DFT results

formula	space group	method	remark	top zone-centre optical mode [1/cm]
MgPt2Al	P4/mmm	HSE06	without LO-TO splitting	360